Computed values

PBE gives AlBN2 (R3m, rhombohedral) ((0001) in-plane biaxial strain of +1%) a mean atomic volume of 8 Å³/atom.

SevenNet-0 (machine-learned potential) gives NaBiV4O12 (P-1) (at 5 GPa) a mean atomic volume of 12 Å³/atom.